First-principles data

We ran HSE06+BSE on C2H9N4O4As [#9] (fixed C2H9N4O4P cell) and found that its Eb^exc of the direct-exciton ground state is 2.536 eV, its energy of the lowest optically active exciton is 4.799 eV and its index of refraction at 589 nm (excitons included) is 1.763.
We ran HSE06+BSE on TeSe3O8 [Pm] and found that its Eb^exc of the direct-exciton ground state is 0.658 eV, its energy of the lowest optically active exciton is 4.145 eV, its onset energy of strong light absorption (abs. coeff. 10/μm) is 3.996 eV, its power reflection coefficient at 589 nm is 15.61 % and its index of refraction at 589 nm is 2.307.
When RbAs4N3O6 [#191] is calculated with HSE06+BSE, the Eb^exc of the direct-exciton ground state is 1.325 eV, the power reflection coefficient at 589 nm is 11.24 % and the index of refraction at 589 nm is 2.009.
We ran G0W0+BSE on SiBr4 [#15] (P = 8 GPa) and found that its Eb^exc of the direct-exciton ground state is 0.946 eV, its energy of the lowest optically active exciton is 5.931 eV and its index of refraction at 589 nm (excitons included) is 2.009.
When HP1-SiS2 [#14] (+1.2% [010]/[100] shear strain) is calculated with G0W0+BSE, the Eb^exc of the direct-exciton ground state is 0.687 eV and the index of refraction at 589 nm (excitons included) is 2.206.
When zircon VLuO4 is calculated with HSE06+BSE (remark: doubtful), the Eb^exc of the direct-exciton ground state is 1.077 eV and the index of refraction at 589 nm (excitons included) is 2.173.
When HSF [P212121] is calculated with HSE06+BSE, the Eb^exc of the direct-exciton ground state is 1.063 eV, the energy of the lowest optically active exciton is 2.643 eV and the index of refraction at 589 nm (excitons included) is 2.292.
We ran HSE06+BSE on C6H8O4 [#1] (P = 4 GPa) and found that its Eb^exc of the direct-exciton ground state is 2.099 eV and its index of refraction at 589 nm (excitons included) is 1.768.